r²SCAN predicts that an O atom (bonded to 1 Ga and 2 Zn; to 1 In, 1 Ga and 2 Zn without the defect; 3.30 Å from the defect) at an O vacancy (charge +2; the missing O was bonded to 2 In, 1 Ga and 1 Zn; nearest metals In at 2.3 Å, Zn at 2.4 Å, In at 2.4 Å, Ga at 2.7 Å and Zn at 3.2 Å) in a-InGaZnO4 (cooling rate 3 K/ps) (remark: not checked against measurements; a learned potential made the glass; without the cell's charged background, about 0.2 eV higher per unit of positive charge; with the core hole its sign may differ) has an initial-state contribution to the O 1s binding energy shift from the average over O atoms in the defect-free film of -0.15 eV and an initial-state O 1s core-level binding energy shift relative to the same atom in the defect-free structure of -0.13 eV.